DFT results

We ran hybrid DFT (HSE06) on NaRbBi2Te4 (C2) and found that its calculated direct band gap is 1.620 eV.

When IrPdHf2 (Fm-3m, #225) is calculated with vdW-DF2, the density of states N(E) averaged over approximately EF ± 0.2 eV is 0.878 states/eV per atom, the average electron speed at the Fermi level is 4.351 10⁵ m/s, the orientationally averaged unscreened plasma frequency is 5.058 eV and the orientationally averaged ρλ figure of merit is 9.117 10⁻¹⁶ Ω m².